ZnFe2MnN (P4/mmm, #123), neutral point defect Fe_Zn, supercell of 30 atoms by r2SCAN -> density of states N(E) averaged over approximately E_F ± 0.4 eV 0.501 states/eV per atom, electron spin polarization in an energy window around E_F -63.69 %, total spin magnetic moment of the cell 52.78 Bohr magnetons, maximum atom-resolved spin moment 3.236 Bohr magnetons
SnAuYCa (F-43m, #216), point defect Zr_Ca, 12.5% Zr-doped by r2SCAN -> density of states N(E) averaged over approximately E_F ± 0.4 eV 0.414 states/eV per atom
Ca2TaIr4Si3 (P-4m2), neutral Si-on-Ir antisite (site 1 of 3), 30-atom cell by vdW-DF-cx -> density of states N(E) averaged over approximately E_F ± 0.4 eV 0.523 states/eV per atom
Mo4WNb2 (R3m, #160), point defect Sn_Nb (site 1 of 2), 1 out of 8 by HSE06 -> density of states N(E) averaged over approximately E_F ± 0.4 eV 0.423 states/eV per atom
ZnIrMg4 (I4/m, #87) by PBEsol -> density of states N(E) averaged over approximately E_F ± 0.4 eV 0.430 states/eV per atom
D019 Ir3W (P63/mmc, #194), point defect Lu_W, 1 out of 6 by HSE06 -> density of states N(E) averaged over approximately E_F ± 0.4 eV 0.351 states/eV per atom
FeSi-type AlPt, point defect Si_Pt, 6.25% Si-doped by optB88-vdW -> density of states N(E) averaged over approximately E_F ± 0.4 eV 0.221 states/eV per atom
Al2CuCo2 (R-3m, #166), point defect Pt_Co, 1 out of 14 by r²SCAN+rVV10 -> density of states N(E) averaged over approximately E_F ± 0.4 eV 0.563 states/eV per atom, electron spin polarization in an energy window around E_F -38.92 %, total spin magnetic moment of the cell 20.33 Bohr magnetons, maximum atom-resolved spin moment 1.668 Bohr magnetons
HfTiC2 (R3m), Mn substituting for Ti (site 1 of 4), 8.33% Mn by PBEsol -> density of states N(E) averaged over approximately E_F ± 0.4 eV 0.187 states/eV per atom, electron spin polarization in an energy window around E_F 5.90 %, total spin magnetic moment of the cell 2.46 Bohr magnetons, maximum atom-resolved spin moment 2.213 Bohr magnetons
MgInVCl6 (P312), neutral V interstitial, 27-atom cell by PBEsol -> density of states N(E) averaged over approximately E_F ± 0.4 eV 0.402 states/eV per atom, electron spin polarization in an energy window around E_F 100 %, total spin magnetic moment of the cell 11 Bohr magnetons, maximum atom-resolved spin moment 2.321 Bohr magnetons
FeMnBaAs2 (I-4m2, #119) by PBEsol (remark: doubtful) -> density of states N(E) averaged over approximately E_F ± 0.4 eV 0.773 states/eV per atom, electron spin polarization in an energy window around E_F 16.67 %, maximum atom-resolved spin moment 2.742 Bohr magnetons
GaIr2Ta (P4/mmm, #123) by r²SCAN+SOC -> density of states N(E) averaged over approximately E_F ± 0.4 eV 0.408 states/eV per atom
AgPt5Si (P4/mmm, #123), neutral point defect V_Si, supercell of 28 atoms by TM -> density of states N(E) averaged over approximately E_F ± 0.4 eV 0.764 states/eV per atom
MoW4Nb2Ta (Pmmm, #47), neutral point defect V_Ta, supercell of 32 atoms by HSE06 -> density of states N(E) averaged over approximately E_F ± 0.4 eV 0.502 states/eV per atom
La2MgN2 (I4/mmm, #139), point defect Cd_Mg, 1 out of 5 by r2SCAN -> density of states N(E) averaged over approximately E_F ± 0.4 eV 0.315 states/eV per atom
Bi3Hf2Sb3 (Cm, #8) by PBEsol -> density of states N(E) averaged over approximately E_F ± 0.4 eV 0.477 states/eV per atom, G_H 39.37 GPa, Hill-averaged Young's modulus 100.6 GPa, highest Γ-point phonon frequency of the simulation cell 158.3 cm⁻¹, mixing enthalpy with respect to Cmcm HfBi3 and Cmcm HfSb3 9.466 meV per atom, ν_H 0.277